Computed values

ordered Na0.5Li0.5NbO3 (R3, no. 146) by GGA-PBE => energy of mixing from LiNbO3 and NaNbO3 in the R-3 structure 9.091 meV/atom